Cd substituting for Si in Ta2Si (I4/mcm) (1 in 8) was studied in BLYP (remark: doubtful: it includes the strain energy of another functional's geometry), where its energy of substitution equals 3.16 eV.
Within vdW-DF-C09, a neutral As-on-Au antisite in LaAuAs (P3m1) (27-atom cell, from the pure elements) (remark: doubtful: it includes the strain energy of another functional's geometry) is found to have a defect formation energy of 0.28 eV.
A chlorine-for-selenium substitution in Sn3SeTe2 (#164) (1 in 4) was studied in DFT-r2SCAN (remark: doubtful: the moment doesn't fit the electron count, so bands are partly filled on this k-mesh), where its net magnetic moment of the simulation cell (spin only) equals 0.551 Bohr magnetons and its max. atomic spin moment m_s equals 0.026 Bohr magnetons.
Within DFT-PBEsol, a neutral missing carbon atom (site 1 of 2) in Si5C3 (#121) (40-atom cell, C-rich) (remark: doubtful) is found to have a defect formation energy of 2.74 eV.
Within DFT-PBEsol, CuKCsBrCl6 (#119) is found to have a cell volume per atom of 28.3 Å³/atom.
Within DFT-PBEsol, ordered In0.5Al0.5Sb (#8) is found to have a density of states N(E) averaged over approximately E_F ± 0.2 eV of 0.424 states/eV per atom.
Ga2Ba3Si4 (110) (#12) (7.9 Å film) was studied in r²SCAN+SOC, where its work function equals 3.21 eV.
Sn4CuAg2Co (#10) was studied in DFT-PBEsol, where its density of states N(E) averaged over approximately E_F ± 0.4 eV equals 0.507 states/eV per atom.
Within DFT-PBEsol, MgZn2-type Re2Tm is found to have a length of lattice vector a of 5.335 Å and a cell parameter along the c axis of 8.639 Å. Measurements on it find a = 5.359, c = 8.761 Å (MgZn2 type (C14)).
Within MACE-MPA-0 (machine-learned potential), CoFe3La2As2N2 (#8) is found to have a cell volume per atom of 14.3 Å³/atom.
A neutral Nb vacancy in RuNbO4 (R-3m) (24-atom cell) was studied in PBEsol+DMFT, where its largest persistent d-electron local moment in the paramagnet equals 0.197 Bohr magnetons and its maximum equal-time d-shell moment equals 1.378 Bohr magnetons.
A gallium-for-arsenic substitution (site 1 of 3) in CuGe3As4 (#31) (1 in 16) was studied in DFT (LDA) (remark: doubtful: it includes the strain energy of another functional's geometry), where its energy of substitution equals -0.39 eV.